Calculated properties

orthorhombic Cs2PdO2 in No. 71, at the lattice parameters of Rb2PdO2 by GGA-PBEsol → bulk modulus B 99 GPa
trigonal Sr3Mg2Ag2P4 in No. 164 by GGA-PBEsol → bulk modulus B 61 GPa
La3Mg4Y in P4/mmm by SevenNet-l3i5 (machine-learned potential) → bulk modulus B 37 GPa
Mg4HgSe5 in I4/mmm by PET-OMat-S (machine-learned potential) → bulk modulus B 57 GPa
BaNiGe2 in Cmcm, on the lattice of CaNiGe2 by r²SCAN → bulk modulus B 143 GPa
MgZr3O in Cmcm by PET-MAD-S 1.6 (machine-learned potential) → bulk modulus B 106 GPa
cubic neptunium nitride in No. 225 by r²SCAN (remark: doubtful) → bulk modulus B 172 GPa
rhombohedral TaNi4 in No. 166 by GGA-PBEsol → bulk modulus B 202 GPa
tetragonal Mg4InSe5 in No. 139 by PET-OMAD-S (machine-learned potential) → bulk modulus B 59 GPa
rhombohedral Cd2Zn2STe3 in No. 160 by GGA-PBEsol → bulk modulus B 47 GPa
tetragonal Ru4Ni5 in No. 139 by HSE → bulk modulus B 266 GPa
orthorhombic B3Al4As6P in No. 44 by PET-OMAD-S (machine-learned potential) → bulk modulus B 91 GPa
monoclinic Nb2CrMn3Ni6 in No. 12 by PET-OMat-S (machine-learned potential) → bulk modulus B 151 GPa
Ti2TaNbCu2Al10 in I4/mmm by r²SCAN → bulk modulus B 121 GPa
orthorhombic TaNbNiAl5 in No. 25 by MACE-MPA-0 (machine-learned potential) → bulk modulus B 156 GPa
Hf2NbWC4 in C2/m by SevenNet-0 (machine-learned potential) → bulk modulus B 289 GPa
trigonal Nb3Cr2Mo4 in No. 164, at the lattice parameters of Nb3W2Mo4 by r²SCAN → bulk modulus B 180 GPa
half-Heusler ZrPdPb in No. 216 by r²SCAN → bulk modulus B 119 GPa
CoNi3Fe4 in R3m by EAM (force field) → bulk modulus B 144 GPa
MnAl2 in P4/mmm, on the lattice of MnGa2 by GGA-PBEsol → bulk modulus B 102 GPa
tetragonal Ru5Mn3 in No. 139 by r²SCAN (remark: not the ground state; doubtful) → bulk modulus B 192 GPa
MgZrAg in P4/nmm by r²SCAN → bulk modulus B 74 GPa
cubic Lu6In2N in No. 225, at the lattice parameters of Sc6In2N by PET-OMat-S (machine-learned potential) → bulk modulus B 118 GPa
RuCo4Ni3 in C2/m by SevenNet-l3i5 (machine-learned potential) → bulk modulus B 226 GPa
cubic Sc3Sn in No. 221 by WC → bulk modulus B 70 GPa
Ga7N3As3Sb in Imm2 by PET-OMAD-S (machine-learned potential) → bulk modulus B 92 GPa
rhombohedral Ca2MnRh3 in No. 166 by SevenNet-0 (machine-learned potential) → bulk modulus B 93 GPa
hexagonal NaScS2 in No. 194 by PET-OMAD-S (machine-learned potential) → bulk modulus B 53 GPa
trigonal ScSb5Te9 in No. 156 by rVV10 → bulk modulus B 34 GPa
MgMn2NbO6 in P1 by HSE → bulk modulus B 155 GPa
wurtzite zinc polonide by r²SCAN → bulk modulus B 42 GPa
orthorhombic Ir3PdNi4 in No. 25 by PET-OMat-S (machine-learned potential) → bulk modulus B 230 GPa